First-principles data

We ran DFT (PBE) on HfTiO4 (I41/a) and found that its calculated energy band gap is 3.22 eV. Measurements on HfTiO4 (orthorhombic, Pbcn) find an optical gap of 3.42 eV (nanostructure, nanocrystalline sputtered film, allowed indirect transition, optical transmission).
When HgPBr (Cm, no. 8) is calculated with PBE+D3(BJ), the calculated energy band gap is 0.00 eV.